Simulation summary

| crystal | space group | method | volume [Å³ per atom] |
|---|---|---|---|
| Nb4CN | I-4m2 | DFT-PBEsol | 14 |